Compound  Space group  Functional  Resistivity at 300 K [μΩ cm]
Ga5Lu3Ni  P-62m  r²SCAN  28